DFT results

DFT-r2SCAN predicts that the (001) surface of MgLa2 [Cmcm] (8.6 Å film) (remark: doubtful: the cells may differ in a second way, such as a distortion that only some of them made, so their differences needn't come from the stated change) has a density of states within about 0.2 eV of the Fermi level of 1.533 states/eV per atom. DFT-r2SCAN predicts that the (110) surface plane of CoRuY2 [Fm-3m] (7.1 Å film) has a density of states within about 0.2 eV of the Fermi level of 0.738 states/eV per atom, a spin polarisation near the Fermi level of -28.24 % and a largest spin moment on one atom of 1.624 μB. r2SCAN+SOC predicts that the (100) surface plane of AgMo5 [P2/m] (10.7 Å film) has a density of states within about 0.2 eV of the Fermi level of 0.744 states/eV per atom. DFT-r2SCAN gives the (100) surface of CaCu2Al2 [I4/mmm] (8.3 Å film) (remark: doubtful) a density of states within about 0.2 eV of the Fermi level of 0.484 states/eV per atom.